{"compound": "M'-YTaO4", "system": "(001) plane strained biaxially by -0.8%", "method": "GGA-PBE", "effective mass of electrons [mₑ]": 1.83}
{"compound": "trigonal InGa3Se2S2", "space_group": "P3m1, trigonal", "system": "(0001) plane strained biaxially by +2%", "method": "LDA", "effective mass of electrons [mₑ]": 0.09}
{"compound": "Cd3SiGe2N6", "space_group": "C2/m", "system": "on the lattice of Zn3SiGe2N6", "method": "LDA", "remark": "doubtful", "effective mass of electrons [mₑ]": 0.70}
{"compound": "tetragonal HfTiO4", "space_group": "I4_1md, tetragonal", "system": "(001) plane strained biaxially by +1.5%", "method": "TPSS", "effective mass of electrons [mₑ]": 1.37}
{"compound": "trigonal Ga2TeSe", "space_group": "P-3m1, trigonal", "method": "PBEsol+D3(BJ)", "remark": "doubtful: the gap is so narrow that the bands may be inverted", "effective mass of electrons [mₑ]": 0.28}
{"compound": "trigonal GeSc3SbSe7", "space_group": "P3m1, trigonal", "method": "rVV10", "remark": "doubtful", "effective mass of electrons [mₑ]": 1.46}
{"compound": "InFeO3", "space_group": "R-3", "method": "GGA-PBEsol", "remark": "doubtful", "effective mass of electrons [mₑ]": 2.47}
{"compound": "monoclinic InAlSb2", "space_group": "Cm, monoclinic", "system": "+1% [001] uniaxial strain", "method": "GGA-PBE", "effective mass of electrons [mₑ]": 0.04}